First-principles data

Calculations on orthorhombic HfTaB₃ (space group Cmcm, no. 63) with r²SCAN yield a unscreened plasma energy of free electrons of 4.27 eV, a least unscreened plasma energy over polarisations of 3.95 eV, a lowest plasmon of 22.87 eV, a sunlight absorbed by an opaque piece of 44 %, a daylight through a 10 nm film of 23 % and a width of hyperbolic range of 0.00 eV. Calculations on monoclinic SrPd₃Bi₂ (space group C2/m, no. 12) with r²SCAN yield a colour CIELAB (L*) of 74, a colour CIELAB (a*) of 0.00, a colour CIELAB (b*) of 2 and a colour CIELAB (C*) of 2. With r2SCAN+rVV10, we obtain for monoclinic Cs₂GaBSe₄ (space group C2, no. 5) a nearest neighbours (B–Se) of 2.10 Å, a nearest neighbours (Ga–Se) of 2.39 Å and a nearest neighbours (Cs–Se) of 3.59 Å. Calculations on trigonal ordered GaSe₀.₅S₀.₅ (space group P3̄m1, no. 164) with r2SCAN+rVV10 yield an energy above hull of 11 meV/atom, a cohesive energy of 3.67 eV/atom and a density of 4.51 g/cm³. With r²SCAN, we obtain for hexagonal Gd₃AlVS₇ (space group P6₃, no. 173) an energy above hull of 0.0 meV/atom, a cohesive energy of 5.41 eV/atom and a density of 5.11 g/cm³. With r²SCAN, we obtain for monoclinic NaGaNpO₅ (space group C2/c, no. 15) a formation energy of -2.54 eV/atom. Calculations on SrPtGa2Ge (space group Imm2) with r²SCAN yield an absorption of a small sphere in water (400 to 700 nm) of 14 μm²/μm³ and an absorption of a small sphere in water (700 to 1350 nm) of 6.8 μm²/μm³. Calculations on CeTaO4Br (space group C2/m) with r2SCAN shifted to the HSE06 gap yield a refractive index at long wavelengths of 2.22, an electronic permittivity of 4.91, a refractive index at 589 nm of 2.62, a birefringence at long wavelengths of 0.263, a birefringence at 589 nm of 1.007 and an onset of direct absorption at 1 per μm of 1.87 eV. With r2SCAN+rVV10, we obtain for triclinic C₇H₁₄N₄OS (space group P1̄, no. 2) an electrons per atom (filled shells, C 2p) of 2.8, a band centre from the valence band top (filled shells, C 2p) of -5.24 eV, an electrons per atom (filled shells, H 1s) of 0.6, a band centre from the valence band top (filled shells, H 1s) of -5.61 eV, an electrons per atom (filled shells, O 2p) of 4.5 and a band centre from the valence band top (filled shells, O 2p) of -4.93 eV. Calculations on K4RaU3O12 (space group R-3m) with r2SCAN shifted to the HSE06 gap yield a refractive index at long wavelengths of 1.91, an electronic permittivity of 3.65, a refractive index at 589 nm of 1.96, a birefringence at long wavelengths of 0.023, a birefringence at 589 nm of 0.024 and a Abbe number of 26. Calculations on La3Ge (space group Pnma) with r²SCAN yield a magnetic moment of 0.26 μB/atom. With r²SCAN, we obtain for tetragonal Ta₆VOs (space group I4/mmm, no. 139) a states at Fermi level with spin-orbit coupling of 0.77 per eV per atom and a cohesive energy with spin-orbit coupling of 7.40 eV/atom. Calculations on monoclinic C₁₁H₁₁ClN₂O (space group P2₁, no. 4) with r2SCAN+rVV10 yield a mean Bader basin volume (C) of 9.7 Å³, a mean Bader basin volume (H) of 5.6 Å³, a mean Bader basin volume (O) of 16.6 Å³, a mean Bader basin volume (N) of 13.6 Å³ and a mean Bader basin volume (Cl) of 30.2 Å³. Calculations on tetragonal CaAl (space group I4/mmm, no. 139) with r²SCAN yield a nearest neighbours (Al–Al) of 2.75 Å and a nearest neighbours (Ca–Al) of 3.24 Å. Calculations on monoclinic CsCdAsO₄ (space group P2₁/m, no. 11) with r²SCAN yield a formation energy of -1.61 eV/atom. Calculations on rhombohedral YAl₃Ge₃ (space group R3̄, no. 148) with r²SCAN yield a mean Bader charge (Y) of 1.74 e, a mean Bader charge (Al) of 1.76 e and a mean Bader charge (Ge) of -2.34 e.